Formula; Space group; Method; Remark; Enthalpy of formation [eV/atom]
Hg3Ga3Te2SeI3; P31m; DFT-LDA; -; -0.4
BaSrSb2O4Cl2; Amm2; GGA-PBEsol; -; -2.2
La3Te2S; P-3m1; r²SCAN; -; -2.0
HfInS2; R-3m; r²SCAN+SOC; doubtful: it includes the strain energy of another functional's geometry; -1.3
Ga2GeO5; Cmcm; r²SCAN; -; -1.9
BaSr3O4; Cmmm; HSE; -; -2.7
W3S5Te; Cm; r²SCAN+D3(BJ); -; -0.8
B4P2AsSb; Pmm2; r²SCAN; -; -0.1